[r²SCAN] rhombohedral Zn12Ni5Ca2 (No. 166): volume = 15 Å³ per atom